DFT results

| Compound | Case | Method | Remark | Result |
|---|---|---|---|---|
| amorphous Ga-Zn oxide (Ga:Zn = 1:5) | 78 O atoms, defect-free, quenched sample 7 | DFT-r2SCAN | not checked against measurements; a learned potential made the glass | mean initial-state O 1s binding-energy shift (of the 6 bonded to 2 Ga and 1 Zn, relative to the mean of all) 0.18 eV; mean initial-state O 1s binding-energy shift (of the 11 bonded to 1 Ga and 2 Zn, relative to the mean of all) -0.27 eV; mean initial-state O 1s binding-energy shift (of the 16 bonded to 1 Ga and 3 Zn, relative to the mean of all) 0.29 eV; mean initial-state O 1s binding-energy shift (of the 4 bonded to 3 Zn, relative to the mean of all) -0.49 eV; mean initial-state O 1s binding-energy shift (of the 34 bonded to 4 Zn, relative to the mean of all) -0.04 eV; mean initial-state O 1s binding-energy shift (of the 3 bonded to 5 Zn, relative to the mean of all) -0.04 eV |
| a-InZnO (In:Zn = 1:3) | 13 O atoms (those within 4 Å of the defect) at an O vacancy (charge 0; the missing O was bonded to 1 In and 3 Zn; nearest metals In at 1.7 Å, Zn at 1.8 Å, Zn at 2.1 Å, Zn at 2.5 Å and In at 3.3 Å) | DFT-r2SCAN | not checked against measurements; a learned potential made the glass; it may ionize in a larger cell | mean initial-state O 1s binding-energy shift (relative to the same atoms without the defect) 0.03 eV |
| a-InGaZnO4 cooled at a rate of 3 × 10¹² K/s | 12 O atoms (those within 4 Å of the defect) at an O vacancy (charge +2; the missing O was bonded to 1 Ga and 2 Zn; nearest metals Zn at 2.2 Å, Ga at 2.7 Å, Zn at 2.8 Å, Zn at 3.0 Å and Ga at 3.5 Å) | DFT-r2SCAN | not checked against measurements; a learned potential made the glass; includes a lasting rearrangement of the glass; without the cell's charged background, about 0.2 eV higher per unit of positive charge | mean initial-state O 1s binding-energy shift (relative to the same atoms without the defect) 0.20 eV |
| a-InGaO (In:Ga = 2:1) | 13 non-hydroxyl O atoms (those within 4 Å of the defect) at interstitial H (charge +1; as a hydroxyl; nearest metals In at 2.5 Å, In at 2.7 Å, In at 2.7 Å, In at 2.8 Å and In at 2.9 Å) | DFT-r2SCAN | not checked against measurements; a learned potential made the glass; without the cell's charged background, about 0.2 eV higher per unit of positive charge | mean initial-state O 1s binding-energy shift (relative to the same atoms without the defect) 0.12 eV |